ZrSiO4 (I41/amd), vacancy of O next to a vacancy of Si, charge -3, spin 1/2, about Cs symmetry, nucleus: Zr with 7 O at 2.14 to 2.30 Å, with the most spin | PBEsol on HSE06 geometries (remark: not checked against measurements) | e²qQ/h (⁹¹Zr) -22.8 MHz